Calculated properties

ordered Ta0.5Nb0.5N in P-6m2, +1.5% isotropic strain within the (0001) plane
functional: LDA (VWN)
density of states within about 0.2 eV of the Fermi level: 0.207 states/eV per atom
mean Fermi velocity: 4.795 10⁵ m/s

Mg4TeO7 in F-43m
functional: PBEsol+D3
remark: doubtful: it includes the strain energy of another functional's geometry
energy of formation: -2.10 eV per atom

Ta in Fm-3m
functional: revPBE
remark: doubtful: the cell is unstable against strain in DFT
elastic constant C11: 119.3 GPa
elastic constant C12: 220.8 GPa
elastic constant C44: 68.58 GPa

Ga2Te3, sheet, on the lattice of In2Te3
functional: HSE06 hybrid DFT
calculated band gap: 0.00 eV

Pt-Zn-Ga compound Pt4Zn3Ga3 in P2/m, +0.8% isotropic strain within the (001) plane
functional: GGA-PBE
longest distance from Pt to its first shell of neighbours: 3.048 Å
strain normal to the (001) plane: -0.895 %

PbSiGe2 in P3m1
functional: PET-MAD-S 1.6 (machine-learned potential)
bulk modulus: 56 GPa

Pt3IrGe2Si2 in Pm
functional: GGA-PBEsol
volume: 15.3 Å³ per atom

Cd2SSe in P3m1, +1.5% uniaxial strain along [0001], other dimensions held
functional: GGA-PBEsol
energy relative to the unstrained cell: 1.427 meV/atom
uniaxial stress, positive in tension: 1.342 GPa

ordered Sc0.5In0.5N in R-3m, -2.4% isotropic strain within the (0001) plane
functional: DFT-LDA
lowest optical phonon at the zone centre (negative if imaginary): 146.4 cm⁻¹

RbLaCuO3 (rubidium lanthanum copper oxide) in Imm2, at a pressure of 6 GPa
functional: revTPSS
density of states within about 0.2 eV of the Fermi level: 0.144 states/eV per atom

LiF2H in R-3m
functional: GGA-PBE
static permittivity: 9.3

GaAl2N3 (gallium aluminum nitride) in P3m1
functional: GGA-PBE
mean electron mass: 0.23 electron masses

PbBi2Te4 (lead bismuth telluride) in I-4m2
functional: PW91
energy of formation: -0.17 eV per atom
experiment: PbBi2Te4 (R-3m): formation enthalpy -150 kJ/mol

ordered Ga0.5Al0.5As0.5P0.5 in Pm
functional: GGA-PBE
calculated smallest direct gap: 1.440 eV

Fe-Pt-Ni compound FePtNi6 in Pmm2, -1.5% isotropic strain within the (001) plane
functional: GGA-PBEsol
density of states within about 0.2 eV of the Fermi level: 1.272 states/eV per atom
spin polarisation near the Fermi level: -71.87 %
largest spin moment on one atom: 2.965 μB

Sr6GaN5 (strontium gallium nitride) in P63/mcm
functional: GGA-PBE
energy of formation: -0.58 eV per atom

In2AlSb3 in Imm2
functional: GGA-PBEsol
bulk modulus: 46 GPa

TiAg in Pm-3m
functional: PW91
density of states within about 0.2 eV of the Fermi level: 0.906 states/eV per atom
mean Fermi velocity: 3.029 10⁵ m/s
spin polarisation near the Fermi level: 8.60 %
largest spin moment on one atom: 0.713 μB

MoSeTe, 2D sheet, biaxially strained in plane by +4.8%
functional: GGA-PBEsol
mean distance to the nearest neighbour: 2.623 Å
height between the outermost atoms: 3.360 Å
shortest distance from Se to its first shell of neighbours: 2.570 Å
longest distance from Se to its first shell of neighbours: 2.570 Å

ErNbO4 (erbium niobium oxide) in I-4m2, +1% isotropic strain within the (001) plane
functional: GGA-PBEsol
lattice constant a: 4.033 Å
lattice constant c: 10.68 Å
density: 6.200 g/cm³
mean distance to the nearest neighbour: 2.009 Å
shortest distance from Nb to its first shell of neighbours: 1.949 Å
longest distance from Nb to its first shell of neighbours: 2.034 Å

alpha-MnTe, -1% isotropic strain within the (0001) plane
functional: PBE+rVV10L
remark: doubtful
density of states within about 0.2 eV of the Fermi level: 0.177 states/eV per atom

alpha-Ti in P63/mmc, +1.8% shear strain between [0001] and [1-100]
functional: GGA-PBEsol
density of states within about 0.2 eV of the Fermi level: 1.071 states/eV per atom
mean Fermi velocity: 2.702 10⁵ m/s
energy relative to the unstrained cell: 0.818 meV/atom
shear stress: 0.806 GPa

ordered Ba0.5Sr0.5ZrO3 in Fm-3m
functional: GGA-PBEsol
density: 5.835 g/cm³
mean distance to the nearest neighbour: 2.248 Å
lattice constant a: 8.306 Å
mean distance from the Zr site to its 6 nearest neighbours: 2.076 Å

TiZrO4 in Pc
functional: GGA-PBE
mean distance from the Ti site to its 7 nearest neighbours: 2.151 Å